DFT results

## AlMo in Cmmm, #65, +1.5% uniaxial strain along [100]
PET-OMat-S (machine-learned potential) results
remark: without LO-TO splitting
highest zone-center phonon: 353 cm-1

## fluorite cadmium fluoride in Fm-3m, #225, on the lattice of CaF2
r2SCAN+D3(BJ) results
remark: doubtful
lowest optical phonon at the zone centre (negative if imaginary): 219.1 cm⁻¹

## Al2InAsSb2 in Cm, #8, on the lattice of GaAl2AsSb2
WC results
computed band gap: 0.69 eV

## Al2GaInO6 in Cm, #8, -3% biaxial strain in the (100) plane
PBE results
energy relative to the unstrained cell: 17.33 meV/atom
mean in-plane stress, positive in tension: -8.296 GPa

## 6H-ZnS in P63mc, -4.5% biaxial strain in the (0001) plane, other dimensions held
PBE results
hole mass (harmonic mean over directions): 0.441 m_e
energy relative to the unstrained cell: 50.28 meV/atom
mean in-plane stress, positive in tension: -9.304 GPa
lab value: unstrained ZnS (phase not stated): hole mass 0.58 m_e (300 K, zincblende and wurtzite not distinguished)

## Pb2Ge5Si5 in P3m1, #156, -0.8% biaxial strain in the (0001) plane
PBEsol results
volume: 23.8 Å³/atom

## Ge3Si in R-3m, #166, +1.5% shear strain between [11-20] and [1-100]
Tersoff (force field) results
energy relative to the unstrained cell: 0.929 meV/atom
shear stress: 0.903 GPa

## demicheleite-(Br) (BiSBr) in Pnma, +1.2% uniaxial strain along [001]
PBE+D3(BJ) results
energy relative to the unstrained cell: 0.173 meV/atom
uniaxial stress, positive in tension: 0.232 GPa

## gallium bismuthide (GaBi) in P4/mmm, #123
PBE results
volume: 26.7 Å³/atom

## TaZr4C5 in I4/mmm, #139
PBEsol results
lattice constant a: 3.270 Å
lattice constant c: 23.09 Å
density: 8.152 g/cm³
mean distance to the nearest neighbour: 2.273 Å
shortest distance from C to its first shell of neighbours: 2.216 Å
longest distance from C to its first shell of neighbours: 2.389 Å

## CoSrNO2 in P4/mmm, #123, +2.4% uniaxial strain along [110]
PBEsol results
volume: 11.1 Å³/atom

## WTa in Cmmm, #65, +1.2% biaxial strain in the (001) plane
PET-OMat-S (machine-learned potential) results
remark: without LO-TO splitting
highest zone-center phonon: 182 cm-1

## NiIrLu2 in Fm-3m, #225
PBEsol results
volume: 17.8 Å³/atom

## B2 LaMg, -3% biaxial strain in the (001) plane
PBE results
density: 4.464 g/cm³
mean distance to the nearest neighbour: 3.407 Å
shortest distance from Mg to its first shell of neighbours: 3.407 Å
longest distance from Mg to its first shell of neighbours: 3.407 Å
strain normal to the (001) plane: 3.807 %

## Zn2CdMgSe4 in Pm, #6
RPBE+D3 results
formation energy: -0.77 eV/atom

## TaNb5N6 in C2/m, -1% biaxial strain in the (001) plane
optB88-vdW results
computed band gap: 0.00 eV